First-principles data

| Formula | Space group | System | Method | Remark | Result |
|---|---|---|---|---|---|
| ordered Mg$_{0.5}$Zn$_{0.5}$Br$_{2}$ | #10 | - | HSE06+D3(BJ) | - | calculated band gap 4.6 eV |
| EuPbTe2 | R-3m | neutral Pb-on-Eu antisite, 28-atom cell, from the pure elements | SevenNet-0 (machine-learned potential) | - | defect formation energy 2.5 eV |
| ordered Ga$_{0.2}$Al$_{0.8}$Sb | #8 | Sb$_{\mathrm{i}}$[0], relative to the pure elements, supercell of 30 atoms | LDA | doubtful: it includes the strain energy of another functional's geometry | defect formation energy 2.5 eV |
| RuPt4 | - | (001) film, about 14 Å thick ({110} on the underlying cubic axes), with Pd for the outermost Pt | GGA-PBEsol | - | density of states within about 0.2 eV of the Fermi level 1.134 states/eV per atom |
| ordered CdS$_{0.8}$Se$_{0.2}$ (11$\bar{2}$0) surface | #160 | slab thickness = 6.2 Å | AM05 | - | electron affinity 3.7 eV |
| ZrSn3Se8 | P-3m1 | I substituting for Se (next to 3 Sn), 6.25% I | HSE03 | - | calculated widest gap near the Fermi level 0.416 eV; calculated gap between filled and empty levels 0.000 eV |
| CdCl2 | R-3m | sheet, 2 layers | rVV10 | - | electron affinity 4.6 eV |
| MgZn$_{2}$Te$_{3}$ | #44 | - | r²SCAN | - | lattice constant a 4.393 Å; lattice constant b 13.22 Å; lattice constant c 6.252 Å; density 4.918 g/cm³; mean distance to the nearest neighbour 2.671 Å; shortest distance between two atoms 2.649 Å |
| ScAlN2 | P3m1 | Mg substituting for Sc, 1 in 9 | GGA-PBE | doubtful | net spin moment of the cell 0.941 μB |
| YMnSi (100) surface | #129 | slab thickness = 9.7 Å | GGA-PBEsol | - | surface energy 1.8 J/m2 |
| NbW (100) surface | #65 | slab thickness = 6.4 Å | WC | - | surface energy 3.9 J/m2 |
| Sc$_{6}$CdIn | #187 | Zn$_{\mathrm{In}}$, 1 of 6 replaced | GGA-PBEsol | doubtful | density of states within about 0.4 eV of the Fermi level 1.349 states/eV per atom |